Calculated properties

When PtZrSi (space group P6<sub>3</sub>mc) is calculated with r²SCAN, the formation energy from the elements is -1.14 eV per atom.
When Zn<sub>3</sub>GeS<sub>4</sub> (space group Pmm2) is calculated with HSE, the calculated VBM–CBM gap is 1.75 eV.
When Al<sub>2</sub>Ti<sub>5</sub>C<sub>3</sub> MAX phase is calculated with r²SCAN+rVV10, the D(E) averaged from about 0.2 eV below to about 0.2 eV above E<sub>F</sub> is 0.315 states/eV per atom.
We ran HSE on PbAlNb<sub>6</sub> (space group Pm-3) and found that its volume per atom is 18.0 A^3/atom.
When TaLaBa<sub>2</sub>O<sub>6</sub> (space group P2<sub>1</sub>/c) (-1.2% biaxial strain in the (010) plane) is calculated with r²SCAN, the calculated lowest direct band-gap energy E<sub>dir</sub> is 4.227 eV.
When V2O3 (phase not stated) is measured, the band gap is 0.6 eV (approximate, insulating phase below about 150 K). When karelianite (V<sub>2</sub>O<sub>3</sub>) is calculated with HSE (remark: doubtful), the calculated VBM–CBM gap is 0.70 eV.
When Al<sub>4</sub>Ir<sub>6</sub>Rh<sub>3</sub>Ag<sub>3</sub> (space group Cm) (at 4 GPa) is calculated with GGA-PBEsol, the D(E) averaged from about 0.4 eV below to about 0.4 eV above E<sub>F</sub> is 0.844 states/eV per atom.
We ran r²SCAN+rVV10 on Ni<sub>2</sub>Fe<sub>3</sub>Mo<sub>5</sub> (space group Cm) (at 10 GPa) and found that its total magnetic moment per atom is 0.80 Bohr magnetons per atom.